Simulation summary

(2×1) Si(001) with H termination everywhere else, band of the scissor of SbH2 bonded to Ge (one mode per cell) at the reacting site after the step SbH3(g) → SbH2* + H* (at the two atoms of one dimer (bare Ge and bare Ge)), supercell cross-section 2.4 nm² | r2SCAN+rVV10 (remark: not checked against measurements; this method's intensities are noisy on Si and Ge, and weak ones by twofold or more; the product may have lower forms) | infrared intensity (per cell, field normal to the surface) 0.2 km/mol